First-principles data

rev-vdW-DF2 gives the reaction MoOI3* → MoI3* + O* on Si-terminated hexagonal MoSi2(10-11) (remark: this method missed its lab check; the surface itself rearranges; the saddle has no imaginary mode on a rigid slab) a barrier height from the adsorbed reactant to the transition state of 0.67 eV. r2SCAN + T-matrix and Boltzmann transport predicts that Sr_Ga in wurtzite gallium nitride (P6_3mc, hexagonal) (charge -1, no free-carrier scattering, 1e20 defects/cm³, 300 K, relaxation-time approximation) (remark: this method missed its lab check on dopants that give free carriers; the defect's scattering is probably a little low) has a frequency below which phonons contribute 50% of κL of 2.6 THz and a phonon mean free path (MFP) at which cumulative κ reaches 50% of the total of 150 nm. r2SCAN+rVV10 gives Mg/Ti co-substituted wurtzite AlN with cation-site fractions of 16.7% Mg and 16.7% Ti ((0001) film at +2% biaxial strain, one quasi-random Al32Mg8Ti8N48 cell) an average Born effective charge of N perpendicular to the c axis of -2.65 e and a mean Z*33 of N (3 ∥ c) of -2.87 e. r²SCAN predicts that interstitial O in wurtzite AlN (P63mc) (in its lowest form at each charge) (remark: the same atoms are lower as another defect; not checked against measurements) has a V_rel (q = +1, EF = VBM) of 10.8 Å^3, a ΔV_rel (q = +1, EF = EC) of 17.6 Å^3, a strain derivative of the defect formation energy, dE_f/dε, for biaxial tension in the (001) plane, q = +1, EF at the VBM of -136 meV/%, a strain derivative of the defect formation energy for uniaxial stress along [100] (tensile strain positive), charge state +1, EF at the VBM, minimum over defect orientations of -72 meV/% and a maximum strain derivative of the defect formation energy over orientations, uniaxial tension along [100], charge state +1, Fermi level at the VBM of -2 meV/%. r2SCAN ΔSCF on HSE06 geometries predicts that an O atom (bonded to 3 Ge at 1.85 to 1.95 Å; 1.9 Å from the defect's centre; 1.0 Å into the Ge from the interface) at a Ge dangling bond (backed by two O and one Ge) (charge +1; 0.2 Å into the amorphous GeO2 from the interface) in a stack of GeO2-covered Ge(001) (model #2) (remark: atoms' shifts narrowly missed their lab check; one small model of the interface) has an O 1s binding energy shift with respect to the same atom without the defect of 1.49 eV. r2SCAN+rVV10 predicts that the reaction HCl(g) → Cl(surface) + 1/2 H2(g) on Cl-adsorbed Mo(110) (θ = 1.2 Cl/nm², initially adsorbate-free surface) (0.84 nm² cell) (remark: this method missed its lab check) has a mean energy of reaction for building up this coverage from zero of -2.31 eV. PBE0-D3(BJ)/SMD//B3LYP-D4 gives the Si-Si bond-breaking attack of OH⁻(aq) on the SiH(SiH3)2-SiH3 cluster model of silicon (3 further explicit waters, etchant at 1 mol/L, associative path) (remark: this method missed its lab check) a Gibbs free energy of the product complex relative to the separated reactants at 25 °C of -40.4 kJ/mol. r2SCAN + T-matrix and Boltzmann transport predicts that Co_Ga in ZB gallium arsenide (charge -1, 3 unpaired electrons, no free-carrier scattering) (remark: this method missed its lab check on dopants that give free carriers; the defect's scattering is probably a little low; leaves out scattering by the defect's spin or reorientation; the change in the bonds probably reaches beyond the atoms calculated) has a κL at 300 K with 1 × 10¹⁷ defects/cm³ of 42.6 W m-1 K-1, a κL at 300 K with 1 × 10¹⁸ defects/cm³ of 42.5 W m-1 K-1, a lattice thermal conductivity at 300 K for a defect concentration of 1 × 10¹⁹ cm⁻³ of 42.0 W m-1 K-1, a lattice contribution to the thermal conductivity at 300 K with 1 × 10²⁰ defects per cm³ of 37.9 W m-1 K-1 and a phonon heat conductivity for 1 × 10²¹ defects per cubic centimeter at 300 K of 23.6 W m-1 K-1. ωB97M-V//ωB97X-D3(BJ) predicts that the gas-phase dissociation Pt(CO)2(NCMe)⁻ (in loosely held pieces) → Pt(CO)(NCMe)⁻ + CO (NCMe: acetonitrile) (remark: not checked against measurements) has a fragmentation energy at 0 K of 1.18 eV. transition-state theory on HSE06-D3(BJ)//r2SCAN+rVV10 predicts that the reaction Mo(CO)6 → Mo(CO)5* + CO at a full inhibitor layer of HCOOH (bound by HCOOH + NH2* → CHO2* + NH3; 4.3 per nm²) on a-Si3N4 with 4.3 NH2/nm² and 4.3 NH/nm² (1.16 nm² cell, gas at 10 Pa) (remark: not checked against measurements; an unconfirmed saddle; its edge-sharing tetrahedra may be unusually reactive; one patch of a glass that a learned potential made; the separated products may be too high; the slab has a lower form; with estimated vibrations) has a base-10 logarithm of the per-site net rate in s⁻¹ at 150 °C, assuming no competing reactions of -9.3, a base-10 logarithm of the per-site net rate in s⁻¹ at 250 °C, assuming no competing reactions of -7.5 and a base-10 logarithm of the per-site net rate in s⁻¹ at 350 °C, assuming no competing reactions of -6.3. CCSD(T)//ωB97X-D3(BJ) gives the ionizing collision of an electron with a free TaClBr2 molecule producing TaClBr + Br⁺ + 2e (remark: not checked against measurements; a ground state's spin is unsure) a thermochemical reaction threshold ΔE(0 K) of 15.66 eV. r2SCAN ΔSCF predicts that a Ga atom (neighbours O at 1.84, 1.85, 1.86 and 1.95 Å; nearest metal Ga at 3.20 Å; 1.86 Å from the defect) at an O vacancy (charge +2; the missing O was bonded to 1 In and 2 Ga; nearest metals Ga at 1.9 Å, Ga at 2.0 Å, In at 2.4 Å, Ga at 3.3 Å and Ga at 3.5 Å) in low-density amorphous InGaZnO4 (4.75 g/cm³) (remark: not checked against measurements; a learned potential made the glass; without the cell's charged background, about 0.2 eV higher per unit of positive charge) has a Ga 2p core-level binding energy shift relative to the Ga average in the defect-free film of 0.48 eV. r²SCAN gives the Sc adatom on Al/Sc-terminated C15 Al2Sc(110) (ideal cut, lowest-energy termination) (remark: this method missed its lab check on pure metals' adatoms; its lowest form is Sc on Al's site plus Al adatom; no saddle was resolved above the path's highest minimum; the saddle point is unconfirmed; uses lower magnetic states in which it wasn't relaxed; this ideal face wouldn't be stable in equilibrium) an Em∥, migration barrier in the [-110] direction of 1.79 eV, a diffusion activation energy parallel to [-110], including the defect formation energy, for the stoichiometric crystal at 300 °C of 2.38 eV and a diffusion barrier along [-110] measured from the lowest-energy metastable state on the pathway of 1.38 eV. transition-state theory on rev-vdW-DF2//r2SCAN+rVV10 predicts that the reaction LaCp3 → C15H14La* + H* (by C-H scission; LaCp3 = tris(cyclopentadienyl)lanthanum) on bare W(110) (1.13 nm² cell, gas at 10 Pa) (remark: this method missed its lab check on sticking probabilities; crowded by its periodic images; the adsorbed molecule has a nearly broken bond) has a base-10 logarithm of the per-site net rate in s⁻¹ at 150 °C, assuming no competing reactions of 4.1, a base-10 logarithm of the per-site net rate in s⁻¹ at 250 °C, assuming no competing reactions of 4.1, a base-10 logarithm of the per-site net rate in s⁻¹ at 350 °C, assuming no competing reactions of 4.1 and a base-10 logarithm of the per-site net rate in s⁻¹ at 450 °C, assuming no competing reactions of 4.0. r²SCAN gives an O atom (bonded to 4 In; 3.91 Å from the defect) at an O vacancy (charge 0; the missing O was bonded to 4 In; nearest metals In at 1.6 Å, In at 2.1 Å, In at 2.1 Å and In at 2.7 Å) in In2O3 with an amorphous structure (remark: not checked against measurements; a learned potential made the glass; it may ionize in a larger cell; with the core hole its sign may differ) an initial-state chemical shift of the O 1s binding energy from its mean in the defect-free film of -0.10 eV and an initial-state contribution to the O 1s binding energy shift, referenced to the same atom with no defect present of -0.06 eV. HSE gives interstitial Ir in 4H-SiC (P63mc) (net spin 0 μB at charge +1 and 1 μB at charge 0) (remark: such barriers missed their lab check, and real ones can be far lower) a classical barrier for electron capture at charge state +1 (configuration-coordinate diagram) of 1.07 eV, an electron capture barrier from Marcus theory (initial charge state +1) of 0.19 eV and a Marcus activation energy for hole capture by the defect in charge state 0 of 0.50 eV. rev-vdW-DF2 gives the reaction Ru(acac)2(CO)* → Ru(acac)2* + CO* on Ru(10-15) (acac: acetylacetonate) (remark: this method missed its lab check) a barrier height from the adsorbed reactant to the transition state of 0.01 eV. r2SCAN+rVV10//rev-vdW-DF2 predicts that Al(N(CH3)2)3I* → Al(N(CH3)2)3* + I* on the Al-terminated Al3Ta(110) surface (remark: the same calculation in rev-vdW-DF2 missed its lab check) has a barrier height from the adsorbed reactant to the transition state of 0.64 eV. transition-state theory on ωB97M-V//PBE0-D3(BJ) with Lindemann falloff gives the gas-phase reaction Zn(C2H5)(dmap) → ZnH(C2H5) + CH3N(CH3)CH2C(CH3)O (dmap: 1-dimethylamino-2-propoxide) (remark: this method missed its lab check on main-group rates; the saddle lies below the separated products) a log10 of the rate constant in s⁻¹ at 300 °C in 100 Pa of N2 of 0.1. ωB97M-V//ωB97X-D3(BJ) gives the gas-phase dissociation RhMeCl2⁺ → RhMeCl⁺ + Cl (remark: not checked against measurements; a ground state's spin is unsure) a fragmentation energy at 0 K of 2.12 eV. HSE gives Ta_Hf in free-standing monolayer 1T-HfS2 (remark: a lower bound, as the guest's own compounds aren't counted; not checked against measurements) an E^f(q = 0) at the Hf-rich limit, Ta chemical potential set by bulk bcc Ta of 2.40 eV and an E^f(q = 0) at the S-rich limit, Ta chemical potential set by bulk bcc Ta of -2.92 eV. ωB97M-V without VV10//ωB97X-D3(BJ) gives gaseous CoH2Cl (name: chlorodihydridocobalt) (remark: not checked against measurements; a ground state's spin is unsure; a species has a lower, rearranged form) a mean static electronic polarizability ⟨α⟩ of 6.74 Å^3. PBEsol + Landauer transport predicts that the CsCl-type NiAl(110) / 7 atomic planes of Ta-terminated rock-salt TaN(111) / CsCl-type NiAl(110) junction (listed from the bottom up, matched at 8:11:8 surface cells, strained by up to 2.4%, each crystal's close-packed rows turned from the last one's by 8° then 8°) (remark: the same calculation in r2SCAN missed its lab check on sharp joins of pure metals; an idealized interface) has an areal resistance of 2.58 fΩ m², a mean electron reflection probability of 72.7 % and a ballistic Landauer conductance per unit area of 0.2820 ×10¹⁵ S/m². r²SCAN predicts that aluminum and tantalum co-doped tetragonal-phase Hf0.5Zr0.5O2 (P42/nmc), at 6.25% and 6.25% of cation sites, respectively (clamped to the polar phase's (001) plane at -2% biaxial strain, in its own lowest orientation, one quasi-random Hf14Zr14Al2Ta2O64 cell) (remark: the same calculation in r2SCAN+rVV10 missed its lab check; the tetragonal cell is distorted, and is tetragonal only on average) has a mean strain-clamped static permittivity, electronic plus ionic of 26.2, a mechanically clamped static dielectric constant in the film's thickness direction, with the fourfold axis in that direction of 17.2, a lowest principal static dielectric constant at constant strain of 17.2, an ε2^S (static, ε1^S ≤ ε2^S ≤ ε3^S, principal values) of 26.3 and a largest principal static εr at constant strain of 35.1.